Relaxed structures from a DFT study of the aqueous cleavage of the Ti-N bond of Ti(OH)3-NHTi(OH)3 (a cluster model of the oxidised surface of a nitride of Ti) by HF2⁻; 3 further explicit waters

They can include metastable forms and fragments. Learned potentials proposed many of the starting structures.

An intermediate (2 F, 14 H, 1 N, 9 O and 2 Ti atoms, charge -1, singlet), relaxed in B3LYP-D4 in a continuum of water:
28
pbc="F F F"
O -0.391 -1.91 -1.267
Ti -0.994 -0.704 0.114
O -2.248 -1.915 0.904
O -1.663 0.516 -0.816
N 1.031 -0.263 0.589
Ti 1.714 1.736 0.448
O 3.336 1.705 0.778
O -0.62 2.093 -2.685
O 1.709 1.372 -1.616
F 1.177 3.455 -0.086
F 0.864 1.969 2.143
O -1.238 0.364 2.025
O -1.958 -1.764 3.583
O 1.772 -1.094 -2.592
H -2.126 -2.005 2.634
H 1.812 0.445 -1.982
H -1.1 1.545 -2.002
H 1.626 -0.857 0.005
H -1.242 -2.349 3.871
H -0.875 3.01 -2.504
H 1.211 -0.565 1.552
H -0.172 -2.805 -0.964
H -1.363 -0.25 2.787
H -0.51 0.99 2.247
H 0.933 -1.436 -2.166
H -3.169 -1.922 0.604
H 1.597 -1.09 -3.545
H 0.886 1.73 -2.06

An intermediate (2 F, 14 H, 1 N, 9 O and 2 Ti atoms, charge -1, singlet), relaxed in B3LYP-D4 in a continuum of water:
28
pbc="F F F"
O -0.474 -1.716 -1.109
Ti -0.918 -0.983 0.33
O -2.565 -1.81 0.854
O -1.527 0.734 -0.296
N 0.999 -0.123 0.854
Ti 1.158 1.943 0.436
O 2.723 2.342 0.809
O -0.965 1.46 -2.763
O 1.431 1.329 -1.572
F 0.216 2.221 2.069
F 0.327 3.432 -0.368
O -1.399 0.16 2.627
O -0.074 -2.565 1.759
O 1.963 -1.24 -2.118
H -0.602 -3.379 1.75
H 1.737 0.402 -1.778
H -1.314 1.237 -1.851
H 1.736 -0.643 0.37
H 0.843 -2.845 1.608
H -1.272 2.36 -2.944
H 1.199 -0.243 1.85
H 1.973 -1.407 -3.072
H -1.033 -0.363 3.356
H -0.828 0.958 2.57
H -2.06 1.272 0.307
H -2.924 -2.473 0.246
H 1.053 -1.507 -1.811
H 0.598 1.445 -2.11

An intermediate (2 F, 14 H, 1 N, 9 O and 2 Ti atoms, charge -1, singlet), relaxed in B3LYP-D4 in a continuum of water:
28
pbc="F F F"
O 1.001 1.775 2.254
Ti -0.16 0.965 1.016
O 0.377 -1.1 2.355
O -0.689 2.189 0.023
N 1.299 0.135 -0.239
Ti 0.943 -1.689 -1.312
O 2.315 -1.913 -2.218
O -1.718 1.145 2.654
O 1.251 -2.61 0.357
F -0.384 -2.922 -1.852
F -2.583 -0.378 -1.804
O -1.59 -0.469 0.415
O 0.235 2.294 -2.532
O -0.187 -0.399 -2.58
H 1.595 0.857 -0.901
H 2.143 -2.95 0.519
H 1.112 -0.904 2.956
H 2.124 -0.055 0.338
H -0.147 2.368 -1.62
H -2.382 0.436 2.642
H 0.75 -1.732 1.674
H -1.353 1.153 3.553
H -1.549 -1.386 0.722
H -2.049 -0.446 -0.524
H 1.164 2.728 2.198
H -0.391 2.755 -3.11
H 0.047 0.562 -2.642
H -1.173 -0.407 -2.343

The products' complex (2 F, 14 H, 1 N, 9 O and 2 Ti atoms, charge -1, singlet), relaxed in B3LYP-D4 in a continuum of water:
28
pbc="F F F"
O -1.336 2.694 1.733
Ti -0.154 1.713 1.106
O 1.309 2.881 0.824
O 1.589 0.029 0.424
N 0.737 1.08 3.052
Ti -0.516 -2.626 -1.275
O 0.639 -1.877 -2.613
O -0.011 -2.195 0.283
O -1.613 -0.813 -1.668
F 0.215 -4.329 -1.503
F -2.261 -3.309 -1.292
O -1.219 -0.206 1.537
O -0.725 1.449 -0.771
O 1.431 0.726 -2.303
H 0.049 0.671 3.689
H -2.535 -0.875 -1.377
H 1.758 0.268 -0.514
H 1.463 0.375 2.899
H -1.259 0.068 -1.301
H 1.218 3.801 1.112
H -2.138 -0.164 1.234
H 0.634 1.119 -1.875
H 1.179 1.861 3.544
H -0.822 -1.006 1.082
H 1.134 -0.844 0.365
H -1.354 2.112 -1.093
H 1.153 -0.206 -2.492
H 1.435 -2.395 -2.807

The reactants' complex (2 F, 14 H, 1 N, 9 O and 2 Ti atoms, charge -1, singlet), relaxed in B3LYP-D4 in a continuum of water:
28
pbc="F F F"
O 1.617 1.658 0.28
Ti -0.381 1.533 -0.479
O -0.284 2.765 -1.569
O -2.189 0.898 -0.646
N 0.361 -0.149 -1.563
Ti -0.054 -2.126 -0.918
O 1.842 -2.087 -0.072
O 0.202 -3.307 -2.044
O -0.811 -2.703 0.704
F 2.13 -0.416 1.705
F 1.366 3.699 1.768
O -1.976 -1.495 -1.577
O -0.506 -0.063 1.611
O -0.814 2.711 1.246
H 0.048 3.21 1.544
H 1.904 0.878 0.839
H -2.781 1.423 -1.205
H -0.008 -0.044 -2.515
H 2.012 -1.396 0.681
H -0.991 -3.626 0.935
H 0.45 -0.221 1.804
H 1.683 2.473 0.873
H -2.189 -0.573 -1.205
H -2.707 -2.082 -1.327
H -0.868 -0.964 1.497
H 2.602 -2.059 -0.675
H 1.374 -0.035 -1.659
H -1.031 2.099 1.969
